Calculations on Ti_Cu in chalcopyrite CuInTe2 (1 of 8 replaced) with LDA (remark: doubtful: the moment doesn't fit the electron count, so bands are partly filled on this k-mesh) yield a total spin moment per cell of 2.185 Bohr magnetons and a largest single-site spin moment (m_max) of 1.122 Bohr magnetons.
With Hartree-Fock, we obtain for neutral Va_Rb in orthorhombic ClKORb2 (space group Cmcm, #63) (30-atom supercell) a total spin moment per cell of 1 Bohr magnetons.
With r2SCAN+D3(BJ), we obtain for Mg_Ga in monoclinic BiGaO3 (space group P21/c, #14) (1 of 8 replaced) a total spin moment per cell of 1 Bohr magnetons and a largest single-site spin moment (m_max) of 0.192 Bohr magnetons.
Calculations on Mo_Cu in orthorhombic CuO2Sr (1 of 8 replaced) with BEEF-vdW (remark: doubtful) yield a total spin moment per cell of 0.004 Bohr magnetons.
With PBEsol, we obtain for I_S in rhombohedral FIrS (space group R3m, #160) (1 of 16 replaced) a total spin moment per cell of 0.942 Bohr magnetons and a largest single-site spin moment (m_max) of 0.207 Bohr magnetons.
With AK13, we obtain for neutral Cr_i in rhombohedral AlCr3Se8Zn2 (space group R-3m, #166) (28-atom supercell) a total spin moment per cell of 24 Bohr magnetons and a largest single-site spin moment (m_max) of 4.031 Bohr magnetons.
Calculations on a neutral As vacancy (8-fold site) in K7TaAs4 (space group Pmn21) (24-atom cell) with r²SCAN yield a total spin moment per cell of 1 Bohr magnetons and a largest single-site spin moment (m_max) of 0.276 Bohr magnetons.
With r²SCAN, we obtain for N_O (site 6 of 8) in monoclinic AlGa3O8Si (space group Cm, #8) (1 of 16 replaced) a total spin moment per cell of 1 Bohr magnetons and a largest single-site spin moment (m_max) of 0.623 Bohr magnetons.
Calculations on Ru_Mg in chalcopyrite As2MgSi (1 of 10 replaced) with PBEsol yield a total spin moment per cell of 2 Bohr magnetons and a largest single-site spin moment (m_max) of 0.873 Bohr magnetons.
Calculations on neutral Va_Se in rock-salt PbSe (32-atom supercell) with PBEsol (remark: doubtful: the moment doesn't fit the electron count, so bands are partly filled on this k-mesh) yield a total spin moment per cell of 0.750 Bohr magnetons and a largest single-site spin moment (m_max) of 0.043 Bohr magnetons.
Calculations on Ir substituting for Fe in Fe3Ge (space group Pm-3m) (1 in 24) with HSE06 (remark: doubtful) yield a total spin moment per cell of 66.7 Bohr magnetons.
Calculations on neutral Va_N (3-fold site) in orthorhombic N6Sr (space group Fddd, #70) (56-atom supercell) with vdW-DF-cx yield a total spin moment per cell of 1 Bohr magnetons and a largest single-site spin moment (m_max) of 0.428 Bohr magnetons.